DFT results

## CdZn3O4 (space group P1)
PBEsol results
unit cell dimension a: 3.309 angstrom
b-axis lattice constant: 5.766 angstrom
c: 6.316 angstrom
crystal density: 6.010 g/cc
average nearest-neighbor distance: 1.996 angstrom

## AgCrSeTe (space group R3m, no. 160), +3% biaxial strain in the (0001) plane, other dimensions held
PBEsol results
average nearest-neighbor distance: 2.486 angstrom
shortest Te nearest-neighbour distance: 2.681 angstrom
distance from Te to its farthest first-shell neighbor: 2.837 angstrom

## HfZrCN (space group R3m, no. 160)
PET-OMat-S (machine-learned potential) results
V/N: 12.4 Å^3/atom

## Mn₂PCl (space group Cm, no. 8), +1.2% biaxial strain in the (001) plane
PBEsol results
V/N: 14.7 Å^3/atom

## Cd₄Hg₂S₃Se₃ (space group P3m1, no. 156)
MACE-MPA-0 (machine-learned potential) results
lowest Γ-point phonon frequency excluding acoustic modes (imaginary reported as negative): 18.31 cm-1

## rhombohedral LiNbO₃ (space group R3c, no. 161), +1.2% biaxial strain in the (11-20) plane
HSE06@PBE results
calculated minimum direct band gap: 5.427 eV
expt.: unstrained LiNbO3 (R3c): smallest direct gap = 3.9 eV (single crystal, 298 K, direct transition)

## TaMo₃S₆Se₂ (space group Pm, no. 6)
PBE+D3(BJ) results
formation energy: -0.96 eV per atom

## Ba₂MgF₆ (space group P3̄m1, no. 164)
BLYP+D3(BJ) results
calculated minimum direct band gap: 5.618 eV